Simulation summary

a mean-field microkinetic model on r²SCAN+rVV10//rev-vdW-DF2 (worse than guessing on published processes) gives thermal ALD of iridium from (ethylcyclopentadienyl)(1,5-cyclooctadiene)iridium and H2 on Ir(111) (doses: 10 Pa for 2 s then 100 Pa for 10 s, with 5 s purges, cod: 1,5-cyclooctadiene) (remark: this model missed its lab check; the model has no sink for the precursor's carbon, so any that stays limits growth; no growth of Ir; that may be false, as this functional puts deposition too far uphill) a net Ir growth per cycle (100 °C) of 0.00 atoms/nm² and a net Ir growth per cycle (300 °C) of 0.037 atoms/nm².